First-principles data

When AlCdInO4 in R3m, #160 ((11-20) plane strained biaxially by +1.6%) is calculated with DFT (PBEsol), the atomic volume is 12.5 Å³ per atom.